Ca3Co4Sn13 (Pm-3n): theory against experiment

Band gap. In the lab it is 0 eV (Pr3Rh2Sn13 type, cP40, a metal, no gap). Calculations give 0.00 eV with r²SCAN.